DFT results

compound	space group	system	functional	computed minimum vertical band gap [eV]
PCl3	P63	at 1.5 GPa	N12-SX	5.069